First-principles data

Task: estimate the r2SCAN meta-GGA result for a Ga atom (bonded to 5 O; 3.02 Å from the defect) at interstitial H (charge +1; as a hydroxyl; nearest metals In at 2.6 Å, In at 2.7 Å, Ga at 3.0 Å, Ga at 3.0 Å and Zn at 3.4 Å) in InGaZnO4 in the amorphous phase (remark: not checked against measurements; a learned potential made the glass; without the cell's charged background, about 0.2 eV higher per unit of positive charge; with the core hole its sign may differ).
Answer: initial-state Ga 1s core-level shift (CLS) from the mean Ga binding energy in the defect-free film 0.29 eV and initial-state contribution to the Ga 1s binding energy shift, referenced to the same atom with no defect present -0.19 eV